Calculated properties

hydroxylated α-cristobalite SiO₂(101) (single silanols, 4.9 OH/nm²), band of the skeletal bend at C bonded to O and Ru (mixed with the skeletal bend at Ru bonded to six C and O; bend of OH bonded to Ru and Si; the 3rd highest in wavenumber of 3 such; one mode per cell) at the reacting site after the step Ru(chd)(CO)3 → Ru(chd)(CO)2* + CO (chd = 1,3-cyclohexadiene), 1.6 nm² per periodic cell
functional: rev-vdW-DF2
remark: such values missed their lab check in r2SCAN+rVV10; the product may have lower forms; less sure, as it couples to atoms that were held
harmonic frequency: 429 cm-1